First-principles data

At the r²SCAN level, HfTi<sub>2</sub>Sn<sub>3</sub>B<sub>2</sub>O<sub>9</sub>N<sub>2</sub> (P312) shows a density of 4.51 g/cm³, an energy above competing phases of 65 meV/atom and a cohesive energy of 6.16 eV/atom.
According to r2SCAN, against HSE06's band edges, a hydrogen interstitial defect in Rb<sub>3</sub>Tl<sub>4</sub>I<sub>7</sub> (R3) has a defect's donor level, below the conduction-band bottom of 2.05 eV, a defect's acceptor level, above the valence-band top of 1.73 eV and a defect's deepest level, from the nearer band edge of 1.73 eV.
According to HSE, LiBeGa<sub>3</sub>As<sub>4</sub> (I222) has a computed least direct gap of 1.76 eV and a computed band gap with spin-orbit coupling of 1.54 eV.
At the r2SCAN+rVV10, against HSE06's band edges level, a hydrogen interstitial defect in Hg<sub>4</sub>CdS<sub>5</sub> (P3m1) shows a formation energy of interstitial H⁺ at the valence-band top of 0.21 eV.
At the r²SCAN level, Cs2Rb2(BF4)2Te (R-3m) shows a bulk modulus of 10 GPa.
According to GGA-PBEsol, Ca<sub>20</sub>PbHgSn<sub>6</sub>As<sub>6</sub>Se<sub>18</sub> (P-31m) has a magnetic moment of 0.00 μB per atom.
At the an estimate of Ce³⁺'s light (r2SCAN+U ΔSCF and a learned potential's force constants, scaled to measurement) level, CaMgW<sub>2</sub>O<sub>8</sub> (C2/m) shows an estimated energy of Ce³⁺'s 5d-4f emission of 3.11 eV.
At the GGA-PBEsol level, the (110) surface of WPt2 (Immm) shows a surface energy of 2.39 J/m².